At the HISS level, oxygen interstitial defect in amorphous In-Ga-Zn oxide of metal composition In:Ga:Zn = 1:4:1 (at a site where it rests at charge 0 as a peroxide ion, with O bonded to Ga at 2.03 Å, Ga at 2.10 Å, and O bonded to Zn at 2.03 Å, In at 2.17 Å, In at 2.25 Å, Fermi level at the conduction band minimum, against ½O2) (remark: a learned potential made the glass; not checked against measurements, and a related check on crystals missed; a single hole may be bound too weakly; one site in one model) shows a formation energy (charge -1) of -0.77 eV.
At the B2GP-PLYP-D3(BJ)//ωB97X-D3(BJ) level, the gas-phase dissociative ionization e⁻ + HfCpMe → HfCp + CH3⁺ + 2 e⁻ (remark: not checked against measurements; spin-contaminated) shows a thermochemical threshold energy at 0 K of 12.86 eV.
According to LAK + Boltzmann transport with a constant mean free path, RuScSi (space group Pnma) (r2SCAN-optimized geometry with lattice parameters b < a < c) (remark: the same calculation in r2SCAN missed its lab check; so anisotropic that a polycrystal's value can lie far from the mean) has an ordinary weak-field Hall coefficient at 295 K (negative if electron-like) (field along a) of 3.02 ×10⁻¹⁰ m³/C, an ordinary weak-field Hall coefficient at 295 K (negative if electron-like) (field along b) of 4.11 ×10⁻¹⁰ m³/C, an ordinary weak-field Hall coefficient at 295 K (negative if electron-like) (field along c) of 4.76 ×10⁻¹⁰ m³/C and an ordinary weak-field Hall coefficient at 295 K (negative if electron-like) (averaged over directions) of 3.96 ×10⁻¹⁰ m³/C.
At the scalar-relativistic r2SCAN level, a free pair of neutral germanium and zirconium atoms (lowest-lying electronic state obtained) shows an energy of the next electron configuration found above the lowest (1.8 Å apart) of 0.49 eV, an energy of the next electron configuration found above the lowest (2 Å apart) of 0.49 eV and an energy of the next electron configuration found above the lowest (2.2 Å apart) of 0.02 eV.
According to r2SCAN+rVV10, the reaction AsH3(g) → AsH2* + H* (dissociative adsorption) at the two atoms of one dimer (bare Si and bare Si) on otherwise Br-terminated Si(001)-(2×1) (slab model with a 2.36 nm² lateral cell) (remark: this method missed its lab check on barriers) has an activation barrier (from the adsorbed state) of 0.51 eV, a transition-state energy (relative to the separated reactants) of -0.65 eV and a reverse barrier of 1.97 eV.
According to ωB97M(2)//PBE0-D3(BJ), the gas-phase reaction ZnF2 → ZnF + F has a reaction enthalpy at 298 K of 497.4 kJ/mol.
At the r2SCAN+rVV10//rev-vdW-DF2 level, MoO2I2 adsorbed on Mo(111) (remark: the same calculation in rev-vdW-DF2 missed its lab check on binding energies; a bond is so stretched that an adsorbate may be little more than its pieces; some starts fell apart, so it may be short-lived) shows a harmonic free energy of adsorption at 10 Pa (200 °C) of -6.57 eV, a harmonic free energy of adsorption at 10 Pa (300 °C) of -6.27 eV and a harmonic free energy of adsorption at 10 Pa (400 °C) of -5.98 eV.
According to r2SCAN ΔSCF on r2SCAN+rVV10 geometries, a Cl atom (bonded to Ga of the surface) of reacted Si2Cl6 (split into Cl5Si2 (on O and Zn) and Cl (on Ga)) on bare, unpassivated amorphous InGaZnO4 (at a coverage of 0.86/nm²) (remark: not checked against measurements; one small patch, and a learned potential made the glass; other products may be lower) has a core-level Cl 2p3/2 binding-energy shift (relative to Cl bonded to Si in gaseous Si2Cl6) of -1.77 eV, an initial-state part of the Cl 2p3/2 shift (relative to Cl bonded to Si in gaseous Si2Cl6) of -0.73 eV and a final-state (screening) part of the Cl 2p3/2 shift (relative to Cl bonded to Si in gaseous Si2Cl6) of -1.04 eV.
At the DLPNO-CCSD(T)/CBS//B3LYP-D4 plus ωB97M-V/SMD solvation with no outer waters level, the reaction of [BF(OH)3]⁻ with HF in water to give [BF2(OH)2]⁻ and H2O (remark: not checked against measurements, and ωB97M-V/SMD's mean absolute error on binding constants is 8.1 log units) shows a log10 of the equilibrium constant at 25 °C of 9.1.
According to r2SCAN+rVV10, the reaction aniline → NHPh* + H* (by N-H scission, opening one of the surface's Si-N bonds) on β-Si3N4(0001) terminated with 6.0 Cl/nm² and 6.0 NH/nm² (1.50 nm² of surface per supercell) has a H-N distance at the transition state (a bond that the reaction forms) of 1.55 Å, a N-Si distance at the transition state (a bond that the reaction forms) of 1.78 Å, a N-H distance at the transition state (a bond that the reaction breaks) of 1.17 Å, a N-Si distance at the transition state (a bond that the reaction breaks) of 3.04 Å and a lower bound on the transition state's imaginary frequency of 812 cm-1.
At the r²SCAN level, the (111) planar fault of intrinsic type in a random face-centered cubic Al0.833Mg0.167 alloy (without solute segregation) (remark: this method missed its lab check) shows a fault energy of 115 mJ/m².
According to transition-state theory with Eckart tunneling on PW6B95-D3(BJ)//ωB97X-D3(BJ), the gas-phase protolysis Ni(CH2CHCH2)Cp + CH3OH → Ni(CH3O)Cp + CH3CHCH2 (remark: the same calculation in ωB97M-V missed its lab check on rates; needs a change of spin, so may be far slower) has a log10 of the rate constant in cm³ molecule⁻¹ s⁻¹ (100 °C, triplet path, high-pressure limit) of -21.5, a log10 of the rate constant in cm³ molecule⁻¹ s⁻¹ (200 °C, triplet path, high-pressure limit) of -19.8, a log10 of the rate constant in cm³ molecule⁻¹ s⁻¹ (300 °C, triplet path, high-pressure limit) of -18.6 and a log10 of the rate constant in cm³ molecule⁻¹ s⁻¹ (400 °C, triplet path, high-pressure limit) of -17.8.